Computed values

Mg2HfGeO6 (space group R3, No. 146) | r2SCAN0 (remark: doubtful: it includes the strain energy of another functional's geometry) | energy of mixing from MgGeO3 and MgHfO3 in the R-3 structure: 31.37 meV/atom